DFT results

Within PBEsol+SOC, a neutral rhodium antisite on the yttrium site in YScRhNi [F-43m] (32-atom cell, from the pure elements) is found to have a formation energy of 1.28 eV.